Calculations on triclinic Pt7Ba2O18 (#2) with DFT (r2SCAN) yield a 45 component of the elastic stiffness tensor in Voigt notation of 7.9 GPa, a 46 component of the elastic stiffness tensor in Voigt notation of -6.9 GPa and a 56 component of the elastic stiffness tensor in Voigt notation of 7.8 GPa.
With r2SCAN+U, we obtain for tetragonal HfFe2F8 (#121) a 11 component of the elastic stiffness tensor in Voigt notation of 152 GPa, a 12 component of the elastic stiffness tensor in Voigt notation of 102 GPa, a 13 component of the elastic stiffness tensor in Voigt notation of 95.6 GPa, a 33 component of the elastic stiffness tensor in Voigt notation of 220 GPa, a 44 component of the elastic stiffness tensor in Voigt notation of 14.4 GPa and a 66 component of the elastic stiffness tensor in Voigt notation of 68.7 GPa.
With r2SCAN+rVV10, we obtain for triclinic PdTeSe3 (#2) a 45 component of the elastic stiffness tensor in Voigt notation of 1.9 GPa, a 46 component of the elastic stiffness tensor in Voigt notation of 1.0 GPa and a 56 component of the elastic stiffness tensor in Voigt notation of -0.8 GPa.
With DFT (r2SCAN), we obtain for monoclinic RhMg8Ge2 (#12) a 11 component of the elastic stiffness tensor in Voigt notation of 102 GPa, a 12 component of the elastic stiffness tensor in Voigt notation of 32.2 GPa, a 13 component of the elastic stiffness tensor in Voigt notation of 24.8 GPa, a 22 component of the elastic stiffness tensor in Voigt notation of 105 GPa, a 23 component of the elastic stiffness tensor in Voigt notation of 41.6 GPa and a 33 component of the elastic stiffness tensor in Voigt notation of 109 GPa.
With r2SCAN+U, we obtain for triclinic VFeO4 a 24 component of the elastic stiffness tensor in Voigt notation of -1.8 GPa, a 25 component of the elastic stiffness tensor in Voigt notation of 2.0 GPa, a 26 component of the elastic stiffness tensor in Voigt notation of 6.4 GPa, a 34 component of the elastic stiffness tensor in Voigt notation of 8.1 GPa, a 35 component of the elastic stiffness tensor in Voigt notation of 1.1 GPa and a 36 component of the elastic stiffness tensor in Voigt notation of 5.1 GPa.
With DFT (r2SCAN), we obtain for tetragonal Ni2Fe5 (#139) (remark: elastically unstable) a 11 component of the elastic stiffness tensor in Voigt notation of 194 GPa, a 12 component of the elastic stiffness tensor in Voigt notation of 205 GPa, a 13 component of the elastic stiffness tensor in Voigt notation of 166 GPa, a 33 component of the elastic stiffness tensor in Voigt notation of 212 GPa, a 44 component of the elastic stiffness tensor in Voigt notation of 115 GPa and a 66 component of the elastic stiffness tensor in Voigt notation of 111 GPa.
With DFT (r2SCAN), we obtain for ThCr2Si2-type Zn2BaP2 a 11 component of the elastic stiffness tensor in Voigt notation of 142 GPa, a 12 component of the elastic stiffness tensor in Voigt notation of 17.9 GPa, a 13 component of the elastic stiffness tensor in Voigt notation of 30.3 GPa, a 33 component of the elastic stiffness tensor in Voigt notation of 108 GPa, a 44 component of the elastic stiffness tensor in Voigt notation of 23.1 GPa and a 66 component of the elastic stiffness tensor in Voigt notation of 27.5 GPa.
Calculations on CrP4 (C2/m) with DFT (r2SCAN) yield a 11 component of the elastic stiffness tensor in Voigt notation of 287 GPa, a 12 component of the elastic stiffness tensor in Voigt notation of 38.9 GPa, a 13 component of the elastic stiffness tensor in Voigt notation of 58.4 GPa, a 22 component of the elastic stiffness tensor in Voigt notation of 134 GPa, a 23 component of the elastic stiffness tensor in Voigt notation of 69.0 GPa and a 33 component of the elastic stiffness tensor in Voigt notation of 205 GPa.